Simulation summary

We ran r²SCAN+U, quasi-harmonic to first order on 2H-CuAlO₂ and found that its linear thermal expansion coefficient α_c at 300 K calculated with r²SCAN+U is 2.2 ppm/°C. Experimentally, CuAlO2 (delafossite, R-3m) has a linear thermal expansion coefficient of 4.1 10⁻⁶/K (along c, 298 to 1273 K).